According to DD-r2SCAN, a Ti atom occupying a Ge lattice site in alpha-quartz GeO2 (P3121) (net spin moment: 1 μB for charge +1, 0 μB for charge 0) (remark: the same atoms are lower as another defect; such values missed their lab check) has an emission width at 0 K (electron capture at charge +1) of 0.65 eV.